{"compound": "orthorhombic CsF₄Lu", "space_group": "Cmcm, no. 63", "method": "DFT (r2SCAN)", "calculated VBM–CBM gap [eV]": 6.29}
{"compound": "trigonal AlCsMo₂O₈", "space_group": "P3̄m1, no. 164", "method": "hybrid DFT (HSE06)", "calculated VBM–CBM gap [eV]": 5.42}
{"compound": "Rb2TlPo6", "space_group": "I4/mmm", "method": "r²SCAN+rVV10", "calculated VBM–CBM gap [eV]": 0.00}
{"compound": "orthorhombic HfISb", "space_group": "Pmmn, no. 59", "method": "hybrid DFT (HSE06)", "calculated VBM–CBM gap [eV]": 0.00}
{"compound": "Li2RhH3", "space_group": "Immm", "method": "DFT (r2SCAN)", "calculated VBM–CBM gap [eV]": 0.00}
{"compound": "rhombohedral S₆Ta₃Y", "space_group": "R32, no. 155", "method": "DFT (r2SCAN)", "calculated VBM–CBM gap [eV]": 0.56}
{"compound": "rhombohedral Ga₃Mg₁₄Sr₂", "space_group": "R3̄m, no. 166", "method": "DFT (PBEsol)", "calculated VBM–CBM gap [eV]": 0.00}
{"compound": "antifluorite K₂O", "space_group": "Fm3̄m, no. 225", "method": "hybrid DFT (HSE06)", "calculated VBM–CBM gap [eV]": 3.09}
{"compound": "rhombohedral BaO₆PbZr₂", "space_group": "R3, no. 146", "method": "hybrid DFT (HSE06)", "calculated VBM–CBM gap [eV]": 4.87}
{"compound": "Ba2PdPtH6", "space_group": "I4/mmm", "method": "hybrid DFT (HSE06)", "calculated VBM–CBM gap [eV]": 0.48}
{"compound": "tetragonal BCCa₂F₃", "space_group": "P4/mbm, no. 127", "method": "hybrid DFT (HSE06)", "calculated VBM–CBM gap [eV]": 0.75}
{"compound": "tetragonal BiLiS₂", "space_group": "P4/nmm, no. 129", "method": "hybrid DFT (HSE06)", "calculated VBM–CBM gap [eV]": 1.16}